Simulation summary

Calculations on the (105) Fe4Ni5 surface (I4/mmm) with r²SCAN yield a specific surface energy of 2.51 J m-2. With r²SCAN, we obtain for the (0001) surface of Ta6Ga5 (P63/mmc) a specific surface energy of 2.23 J m-2. Calculations on the (311) CoGe2 surface (Cmce) (non-spin-polarized) with GGA-PBEsol yield a specific surface energy of 1.36 J m-2. Calculations on the (101) Mn3Sn2 surface (Pnma) with r²SCAN yield a specific surface energy of 1.00 J m-2. Calculations on the (102) Al4C2SeS surface (I-4) with r²SCAN yield a specific surface energy of 1.55 J m-2. Calculations on the (10-11) Dy surface (P63/mmc) with r2SCAN+rVV10 yield a specific surface energy of 1.29 J m-2. Calculations on the (001) surface of Th3C2O (Immm) with r2SCAN+rVV10 yield a specific surface energy of 1.56 J m-2. With r²SCAN, we obtain for the (110) GdAu surface (Pm-3m) a specific surface energy of 1.01 J m-2. With r2SCAN+rVV10, we obtain for the (001) TeSe4I surface (C2/m) a specific surface energy of 0.15 J m-2. With r²SCAN, we obtain for the (210) Cd2Si2As3P surface (C2) a specific surface energy of 0.70 J m-2. With r²SCAN, we obtain for the (10-12) Sc2AlB2 surface (P-6m2) a specific surface energy of 1.56 J m-2. With r2SCAN+rVV10, we obtain for the (112) CePd5Ag2 surface (I4/mmm) a specific surface energy of 1.68 J m-2.